Calculated properties

KTlI$_2$ (R-3m) was studied in DFT-LDA, where its Voigt–Reuss–Hill shear modulus equals 7.29 GPa, its Hill Young's modulus E$_H$ equals 19.46 GPa, its elastic stiffness coefficient c$_{11}$ equals 29.39 GPa, its elastic stiffness coefficient c$_{12}$ equals 10.70 GPa and its elastic stiffness coefficient c$_{13}$ equals 18.27 GPa.